DFT results

According to r²SCAN, Pd4Cd4Ag (space group Imm2, orthorhombic) has an average bond length from Cd to its 12 closest atoms of 2.907 angstrom.